Calculated properties

compound	system	functional	remark	segregation energy from a substitutional site in bulk CoSi2 (negative if bound) (most stable site) [eV]
B substituting for Si at the coincidence interface of Si-terminated CoSi2(111) with N-terminated wurtzite AlN(000-1)	one solute atom per 1.10 nm², matched at 9:13 surface cells, rotated by 13.9°, AlN strained by 0.7% and 0.7%	DFT (PBEsol)	not checked against measurements; an idealized interface, with no sites tried inside the AlN; the solute relaxes over 1 Å off that site	-1.40